Task: estimate the hybrid DFT (HSE06) result for SnHgCu2SeSTe2 (P1, No. 1).
Answer: volume 26.6 Å³/atom

Task: estimate the hybrid DFT (HSE06) result for Bi2O2S (Pnnm, No. 58).
Answer: computed smallest direct gap 2.103 eV

Task: estimate the hybrid DFT (HSE06) result for HgCd3S2Se2 (R3m, No. 160) (+3.38% shear strain between [0001] and [11-20]).
Answer: computed smallest direct gap 0.973 eV, energy relative to the unstrained cell 1.460 meV/atom and shear stress 0.506 GPa

Q: What does hybrid DFT (HSE06) give for Lu2YK3Te6 (C2/m, No. 12) (remark: doubtful)?
A: The mean electron mass is 0.46 m_e.